DFT results

revTPSS gives PtGeSTe [R3m] an electronic DOS in a window of about ±0.2 eV centered on the Fermi energy of 0.515 states/eV per atom and a mean Fermi speed of 8.292 10⁵ m/s.
DFT-PBE gives TaWCo6 [P-6m2] (-3.6% biaxial strain in the (11-20) plane) an electronic DOS in a window of about ±0.2 eV centered on the Fermi energy of 0.894 states/eV per atom.
DFT-PBEsol gives a free-standing 2D crystal of NbSSe an electronic DOS in a window of about ±0.2 eV centered on the Fermi energy of 0.890 states/eV per atom and an in-plane ⟨Y_2D⟩ of 90.38 N/m.
DFT (LDA) gives hafnium titanium niobium nitride (HfTi3NbN5) [I4mm] an electronic DOS in a window of about ±0.2 eV centered on the Fermi energy of 0.372 states/eV per atom.